Calculated properties

At the r2SCAN with HSE06 band edges level, a Sn monovacancy (V_Sn) in monoclinic ordered ZnSnAs0.5P1.5 [C2, no. 5] (in the growth that favours it most) (remark: further charges may be stable) shows a formation energy with the Fermi level at midgap of 1.85 eV.
At the r2SCAN with HSE06 band edges level, a H monovacancy (V_H) in tetragonal potassium hydrogen difluoride (in the growth that favours it most) shows a formation energy with the Fermi level at midgap of -0.04 eV.